DFT results

HISS + transition-state theory with a kT/h prefactor predicts that a Si dangling bond bonded to two C atoms and one N atom near the interface between nitrided SiO2 and 4H-SiC(11-20) (0.6 Å into the 4H-SiC from interface 2, total charge 0, reaction: Si-H + H′2 → Si-H′ + HH′) (remark: one path at one site in one model; the same calculation in HSE06 missed its lab check) has a lg(kf/s⁻¹), ZPE-corrected, at 125 °C of -15.7, a lg(kf/s⁻¹), ZPE-corrected, at 400 °C of -3.8, a log10(k_reverse [s⁻¹]) at 125 °C, incl. ZPE of -22.8 and a log10(k_reverse [s⁻¹]) at 400 °C, incl. ZPE of -8.0.

HSE06 + transition-state theory with a kT/h prefactor gives O vacancy in the vicinity of the a-In3GaZn2O8/a-HfO2 interface (1.2 Å into the amorphous HfO2 from interface 2, total charge +1, reaction: H in the O vacancy → the vacancy + H on a nearby anion) (remark: one path at one site in one model; not checked against measurements) a lg(kf/s⁻¹), ZPE-corrected, at 125 °C of -8.7 and a lg(kf/s⁻¹), ZPE-corrected, at 400 °C of 0.3.

RPBE + transition-state theory with a kT/h prefactor predicts that a regular Al-Sn bond near the interface of amorphous Al2O3 on SnO(001) (0.7 Å into the SnO from interface 1, total charge 0, reaction: Al-Sn + H2 → Al-H + H-Sn) (remark: one path at one site in one model; the reactants have a lower arrangement; not checked against measurements) has a lg(kf/s⁻¹), ZPE-corrected, at 125 °C of -22.0 and a lg(kf/s⁻¹), ZPE-corrected, at 400 °C of -7.5.

HISS + transition-state theory with a kT/h prefactor predicts that a regular O atom near the interface of amorphous SiO2 on amorphous InGaZnO4 (5.6 Å into the amorphous SiO2 from interface 1, total charge +1, reaction: O-H → H on another O, sought towards the channel's middle) (remark: one path at one site in one model; not checked against measurements) has a lg(kf/s⁻¹), ZPE-corrected, at 125 °C of 8.6 and a lg(kf/s⁻¹), ZPE-corrected, at 400 °C of 10.6.

HSE06 + transition-state theory with a kT/h prefactor gives a regular In-O bond near the interface of amorphous HfO2 on amorphous InGaZn4O7 (0.7 Å into the amorphous InGaZn4O7 from interface 2, total charge 0, reaction: among the atoms of In-O + HF, a step that breaks Ga-F, Zn-O, Zn-O, Zn-O, O-Hf, Hf-O, Hf-O and O-H and forms Zn-F, Zn-O, Zn-O, O-Hf, O-Hf, Hf-O, Hf-O and O-H) (remark: one path at one site in one model; a more direct path may be much lower; an end point may not be fully relaxed; may include a change elsewhere in the stack; more than one step, with one saddle converged; not checked against measurements) a lg(kf/s⁻¹), ZPE-corrected, at 125 °C of 0.4, a lg(kf/s⁻¹), ZPE-corrected, at 400 °C of 5.7, a log10(k_reverse [s⁻¹]) at 125 °C, incl. ZPE of 2.2 and a log10(k_reverse [s⁻¹]) at 400 °C, incl. ZPE of 6.8.

HISS + transition-state theory with a kT/h prefactor predicts that a Si-centred dangling bond with mixed Si₂Ge back-bonding in HfO2/SiO2/Si0.75Ge0.25(001) strained to Si (0.4 Å into the Si0.75Ge0.25 from interface 1, the upper (001) face of Si0.75Ge0.25 against SiO2, total charge 0, reaction: Si-H → bare Si + H on a nearby anion) (remark: one path at one site in one model; the same calculation in HSE06 missed its lab check) has a lg(kf/s⁻¹), ZPE-corrected, at 125 °C of -22.5, a lg(kf/s⁻¹), ZPE-corrected, at 400 °C of -7.8, a log10(k_reverse [s⁻¹]) at 125 °C, incl. ZPE of 9.0 and a log10(k_reverse [s⁻¹]) at 400 °C, incl. ZPE of 10.8.

HSE06 + transition-state theory with a kT/h prefactor gives an O vacancy near the interface of amorphous Al2O3 on amorphous InGaZnO4 (5.1 Å into the amorphous Al2O3 from interface 1, total charge +1, reaction: H in the O vacancy → the vacancy + H on a nearby anion) (remark: one path at one site in one model; not checked against measurements) a lg(kf/s⁻¹), ZPE-corrected, at 125 °C of -15.9, a lg(kf/s⁻¹), ZPE-corrected, at 400 °C of -3.9, a log10(k_reverse [s⁻¹]) at 125 °C, incl. ZPE of 6.1 and a log10(k_reverse [s⁻¹]) at 400 °C, incl. ZPE of 9.1.

HISS + transition-state theory with a kT/h prefactor gives O vacancy in the vicinity of the a-InGaZn4O7/a-Al2O3 interface (1.4 Å into the amorphous InGaZn4O7 from interface 2, total charge 0, reaction: the O vacancy + H2 → 2 H on its cations) (remark: one path at one site in one model; the reactants have a lower arrangement; not checked against measurements) a lg(kf/s⁻¹), ZPE-corrected, at 125 °C of 8.6 and a lg(kf/s⁻¹), ZPE-corrected, at 400 °C of 10.6.